Simulation summary

LDA run on WSi in P2₁3, no. 198 finished: density of states within about 0.2 eV of the Fermi level = 0.585 states/eV per atom
PBEsol run on Cu₃Ni in Pm3̄m, no. 221 finished: bulk modulus = 188 GPa
r²SCAN run on Mg₂Y in P6/mmm, no. 191 finished: resistivity from phonons at 300 K (in the basal plane) = 23.38 μΩ cm, resistivity from phonons at 300 K (along c) = 15.32 μΩ cm, electron-phonon coupling constant λ = 0.337, electrons' mean free path at 300 K = 7.575 nm
r²SCAN run on CsKSb₂O₄ in C2, no. 5 finished: formation energy = -1.62 eV/atom